CaF4K2 in #55 | r2SCAN+rVV10 | formation enthalpy: -3.52 eV per atom
BiMn2O6 in #162 | DFT (r2SCAN) | formation enthalpy: -1.74 eV per atom
Br3Ca3P in #221 | DFT (r2SCAN) | formation enthalpy: -2.04 eV per atom
Li2PtSb in #216 | r2SCAN+rVV10 | formation enthalpy: -0.71 eV per atom
B7Cd2Ni7 in #63 | DFT (r2SCAN) | formation enthalpy: -0.18 eV per atom
BaSi6Th2 in #191 | DFT (r2SCAN) | formation enthalpy: -0.53 eV per atom
Er2(C2O4)(HPO3)2·4H2O in #2 | DFT (r2SCAN) | formation enthalpy: -1.81 eV per atom
Dy2NiCu2Ge5 in P4mm | DFT (r2SCAN) | formation enthalpy: -0.47 eV per atom
Ge2N2S in Cmc21 | hybrid DFT (HSE06) | formation enthalpy: -0.14 eV per atom
F3InSn in #147 | optB86b-vdW | formation enthalpy: -2.06 eV per atom
Ca4Se5Sn in #79 | DFT (r2SCAN) | formation enthalpy: -1.93 eV per atom
CHf2S MAX phase in #194 | r2SCAN+rVV10 | formation enthalpy: -1.53 eV per atom
LuPt in Cmcm | DFT (r2SCAN) | formation enthalpy: -1.37 eV per atom; vs experiment: LuPt (Pnma): formation enthalpy = -236.8 kJ/mol (298 K, high temperature calorimetry)
La3SbAs2 in P4/nmm | r2SCAN+rVV10 | formation enthalpy: -1.70 eV per atom
B2BaO4 in #97 | DFT (r2SCAN) | formation enthalpy: -2.63 eV per atom
Os2Re2Ru in #40 | DFT (r2SCAN) | formation enthalpy: -0.09 eV per atom
Na2O4W in #63 | DFT (r2SCAN) | formation enthalpy: -2.29 eV per atom; vs experiment: Na2O4W (Fd-3m): formation enthalpy = -1547 kJ/mol
NpSiTe in #11 | DFT (r2SCAN) | formation enthalpy: -0.77 eV per atom
Ca2LaNSi in #123 | r2SCAN+rVV10 | formation enthalpy: -1.00 eV per atom
BaNi4Pr3 in #11 | DFT (r2SCAN) | formation enthalpy: -0.14 eV per atom
O4PbSi in #141 | r2SCAN+rVV10 | formation enthalpy: -1.93 eV per atom
H2O6Se2Sr in #2 | r2SCAN+rVV10 | formation enthalpy: -1.48 eV per atom
F4PbSr in #129 | r2SCAN+rVV10 | formation enthalpy: -3.43 eV per atom
Pr2SiO4(CN2) in P-1 | DFT (r2SCAN) | formation enthalpy: -2.55 eV per atom